Computed values

- Pb<sub>7</sub>SSe<sub>4</sub>Te<sub>2</sub> in #42, Al<sub>Pb</sub> defect (site 3 of 7), 1 in 14: hybrid DFT (HSE06) theoretical E<sub>gap</sub> (HOMO-LUMO) 0.000 eV